Computed values

[WC] rock-salt PbSe in Fm-3m, (001) surface, 15.4 Å film (remark: doubtful: it includes the strain energy of another functional's geometry): surface formation energy = 0.28 J/m2
[GGA-PBEsol] VW₂Ge₆ in C2/m: crystal density = 10.73 g/cm^3, average nearest-neighbor distance = 2.643 Å, lattice constant a = 12.37 Å, lattice parameter b = 4.646 Å, lattice constant c = 4.700 Å, lattice parameter β (conventional cell) = 101.7 deg
[GGA-PBE] In₂Al₄As₃P₃ in P3m1 (remark: doubtful: it includes the strain energy of another functional's geometry): E_form = -0.40 eV per atom
[LDA] SnGe2SiO8 in C2/m: lattice constant a = 8.699 Å, lattice parameter b = 5.823 Å, lattice constant c = 4.439 Å